First-principles data

## Si(001)–SiO2 interface model 3, Si dangling bond (backed by three Si, a centre of the Pb family) (charge -1; 0.7 Å into the Si from the interface; nearest its centre are Si at 0.0 Å, Si at 2.3 Å and Si at 2.3 Å) in a stack
PBEsol on HSE06 geometries results
remark: atoms' shifts narrowly missed their lab check; one small model of the interface
defect-induced Si 2p BE shift in the initial-state approximation (one atom, 0.0 Å from the defect center): -1.07 eV
defect-induced initial-state Si 2p binding-energy shift for one atom 2.3 Å from the defect center (lower-valued of 2 site types at that distance): -0.61 eV
defect-induced chemical shift of the silicon 2p binding energy (initial state, one atom, higher-valued of 2 environments at 2.3 Å from the defect centre): -0.50 eV
defect-induced Si 2p BE shift in the initial-state approximation (one atom, 2.4 Å from the defect center): -0.48 eV
defect-induced O 1s BE shift in the initial-state approximation (one atom, 3.1 Å from the defect center): -0.56 eV
defect-induced initial-state O 1s binding-energy shift for one atom 3.5 Å from the defect center (lower-valued of 2 site types at that distance): -0.55 eV